* orthorhombic Ge1 Pt1 Si2 Zr2(100) surface (Pmn2_1, orthorhombic), 4.0 Å film: HSE06 workfunction 4.7 eV
* Ni3AuZn2 (P4/mmm), (110) surface, 5.9 Å film: PBEsol workfunction 5.0 eV
* monoclinic Cu3 La3 Ni1(001) surface (C2/m, monoclinic), 14.5 Å film: SOGGA workfunction 3.0 eV
* orthorhombic Al1 Au1 Ca1 Sr1(110) surface (Amm2, orthorhombic), 7.8 Å film: HSE06 workfunction 3.1 eV
* hexagonal Ir1 La1 Zn1(11-20) surface (P-6m2, hexagonal), 6.5 Å film: HSEsol workfunction 3.4 eV
* trigonal Co1 Cu2 Ni1(11-20) surface (P3m1, trigonal), 3.7 Å film: r²SCAN workfunction 4.4 eV
* LaZnAl (Pnma), (001) surface, 11.2 Å film: HSE06 workfunction 2.8 eV
* monoclinic ordered Hf0.5Zr0.25Ti0.25N(010) surface (C2/m, monoclinic), 7.9 Å film: LDA workfunction 3.1 eV
* Au4 In3 Pd2, slab model of the (001) surface, about 8 Å thick (on the ordered crystal's own axes), with Ag for the outermost In: PBEsol workfunction 4.8 eV
* Ca1 In1 N1, slab model of the (100) surface, about 11 Å thick (on the ordered crystal's own axes): PBEsol workfunction 3.1 eV
* monoclinic Ge1 Si5 Ta3(001) surface (C2, monoclinic), 19.8 Å film: rev-vdW-DF2 (remark: doubtful: the cell may not be fully relaxed) workfunction 4.7 eV
* BaMg5Pt2 (Immm), (100) surface, 10.8 Å film: r2SCAN+SOC workfunction 3.3 eV
* YbRu2Si2 (I4/mmm), (100) surface, 6.2 Å film: r²SCAN workfunction 4.3 eV
* tetragonal Pd3 Sc2 Y1(110) surface (P4/mmm, tetragonal), 9.4 Å film: HSE06 workfunction 3.3 eV
* tetragonal Au1 Mg2 Rh1(110) surface (P4/mmm, tetragonal), 6.9 Å film: WC workfunction 4.0 eV
* orthorhombic Au1 Pd8 Sn2(001) surface (Immm, orthorhombic), 17.9 Å film: HSE06 workfunction 4.8 eV
* rhombohedral Li1 O3 Ru1(11-20) surface (R3c, rhombohedral), 5.0 Å film: r²SCAN workfunction 5.6 eV
* tetragonal Mg4 Pt5 Y1(101) surface (P4/mmm, tetragonal), 9.8 Å film: PBEsol workfunction 3.9 eV
* Cr2 V3 W3, slab model of the (010) surface, about 8 Å thick ({110} on the underlying tetragonal axes), with Mo for the outermost V: EV93 workfunction 4.2 eV
* tetragonal Ag1 La1 Mg1 Y1(110) surface (P4mm, tetragonal), 10.6 Å film: r²SCAN workfunction 3.4 eV
* tetragonal Au2 Cu1 Sc3(110) surface (P4/mmm, tetragonal), 11.7 Å film: r²SCAN workfunction 3.7 eV
* Ta4Co5, (100) film, about 12 Å thick ({110} on the underlying cubic axes), with Ni for the outermost Co: r²SCAN workfunction 4.1 eV
* tetragonal Ag4 Ca5 Pd1(101) surface (P4/mmm, tetragonal), 3.5 Å film: HSE06 workfunction 3.1 eV
* La5 Mg6 Sr1, slab model of the (001) surface, about 8 Å thick ({110} on the underlying cubic axes), with Nd for the outermost La: r²SCAN workfunction 3.2 eV